Q: What does DFT-HSE06 give for a neutral vacancy on the oxygen sublattice (2-fold site) in orthorhombic cesium metaphosphate in Pnma (40-site supercell, all Δμ = 0 relative to the elemental phases) (remark: doubtful: it includes the strain energy of another functional's geometry)?
A: The defect formation energy is 4.1 eV.

Task: estimate the r2SCAN+D3(BJ) result for a sheet of NpSeO5 in P21/m (2 layers).
Answer: ionization potential 6.6 eV

Q: What does HISS give for a (010)-oriented surface of orthorhombic Sr5CaZn6 in Cmmm (film thickness 8.0 Å)?
A: The work function is 2.7 eV.

Q: What does DFT-HSE06 give for the (001) surface of Ni5Cu4 in I4/mmm (5.2 Å film)?
A: The calculated band gap is 0.0 eV.

Q: What does r2SCAN+SOC give for selenium substituting for tellurium in triclinic Hf3Te in P1 (1/8 substitution) (remark: doubtful: it includes the strain energy of another functional's geometry)?
A: The substitution energy is -0.8 eV.

Q: What does DFT-PBEsol give for a neutral vacancy on the mercury sublattice (next to 4 Se) in monoclinic Cd2Hg2SSe3 in Pm (32-site supercell, all Δμ = 0 relative to the elemental phases)?
A: The defect formation energy is 2.2 eV.

Q: What does DFT-r2SCAN give for P substituting for C (site 3 of 4) in Hf2Ti3Nb3C4 in P3m1 (1 in 16)?
A: The lattice constant a is 3.136 Å, the lattice constant c is 20.08 Å, the mean distance from the doped site to its 6 nearest neighbours is 2.329 Å and the change in volume per atom is 1.644 %.

Task: estimate the DFT-r2SCAN result for neutral gold on the titanium site in tetragonal TiNbAu in P4/nmm (24-site supercell, all Δμ = 0 relative to the elemental phases).
Answer: defect formation energy 0.9 eV

Task: estimate the DFT-r2SCAN result for triclinic K8CaSe9 in P1 (pair in the close arrangement).
Answer: shortest distance between the two Ca atoms 4.006 Å

Task: estimate the rev-vdW-DF2 result for a neutral vacancy on the aluminum sublattice in rhombohedral Ca2Rh3Al in R-3m (24-site supercell, all Δμ = 0 relative to the elemental phases) (remark: doubtful: it includes the strain energy of another functional's geometry).
Answer: defect formation energy 3.1 eV

Q: What does DFT-HSE06 give for orthorhombic NaAgO in Cmme?
A: The calculated widest gap near the Fermi level is 2.053 eV and the calculated gap between filled and empty levels is 2.053 eV.

Task: estimate the OFR2 result for silicon substituting for antimony (next to 1 Au, 2 Pt and 1 Sb) in rhombohedral Pt3AuSb8 in R-3 (1/16 substitution).
Answer: density of states within about 0.4 eV of the Fermi level 0.255 states/eV per atom

Q: What does DFT-HSE06 give for a neutral Ba vacancy in Ba2Pd4ZnIn3 in C222 (30-atom cell)?
A: The density of states within about 0.4 eV of the Fermi level is 0.409 states/eV per atom.

Task: estimate the Tersoff (force field) result for SiGe2 in C2221.
Answer: elastic Debye temperature 274.9 K

Q: What does PET-OMat-S (machine-learned potential) give for a neutral vacancy on the scandium sublattice (site 2 of 3) in orthorhombic Sc2InN3 in Pmmm (48-site supercell, all Δμ = 0 relative to the elemental phases)?
A: The defect formation energy is 8.3 eV.

Task: estimate the DFT-r2SCAN result for a neutral vacancy on the rhodium sublattice (site 5 of 5) in tetragonal CrFeRh14 in P4/mmm (simulation box of 32 atoms) (remark: doubtful).
Answer: density of states within about 0.4 eV of the Fermi level 1.192 states/eV per atom, spin polarisation near the Fermi level 7.07 %, net spin moment of the cell 8.706 μB and largest spin moment on one atom 3.449 μB

Q: What does PBEsol+DMFT give for Hf2VC3 in P-3m1?
A: The largest lasting moment of a d shell in the paramagnet is 0.214 μB and the largest instantaneous moment of a d shell is 1.740 μB.

Q: What does DFT-PBEsol give for hexagonal Mn7AsP3 in P-6m2?
A: The energy of formation is -0.4 eV per atom.

Task: estimate the r2SCAN+D3(BJ)-ATM result for zinc substituting for copper in trigonal Pd7Cu2 in P-31m (dopant: Zn, 25%).
Answer: density of states within about 0.4 eV of the Fermi level 1.095 states/eV per atom

Q: What does r2SCAN-L give for hexagonal iron in P6/mmm (remark: doubtful: it relaxed to a cell whose proportions differ from the given one's by over 8%)?
A: The density of states within about 0.2 eV of the Fermi level is 0.866 states/eV per atom, the mean Fermi velocity is 3.263 10⁵ m/s, the spin polarisation near the Fermi level is -50.42 % and the largest spin moment on one atom is 2.696 μB.
As measured, Fe (γ, Fm-3m) has an ordered moment of 0.7 μB (for Fe, neutron diffraction).

Q: What does r2SCAN+rVV10 give for the (001) surface of NaFeGe2O6 in C2/c (7.9 Å film) (remark: not the ground state)?
A: The surface energy is 1.4 J/m².

Task: estimate the DFT-r2SCAN result for neutral calcium on the indium site in tetragonal Ca4Zn3In in I4/mmm (simulation box of 32 atoms).
Answer: density of states within about 0.4 eV of the Fermi level 0.636 states/eV per atom

Task: estimate the DFT-HSE06 result for rhenium substituting for nickel in cubic nickel disilicide in Fm-3m (1/8 substitution).
Answer: density of states within about 0.4 eV of the Fermi level 0.195 states/eV per atom

Task: estimate the DFT-PBEsol result for orthorhombic Zr3TiGe2 in Fmm2.
Answer: volume 19 Å³ per atom